Calculated properties

crystal  space group  theory  density of states within about 0.2 eV of the Fermi level [states/eV per atom]
TaMo₃Au₂  Amm2, orthorhombic  DFT-HSE06  0.507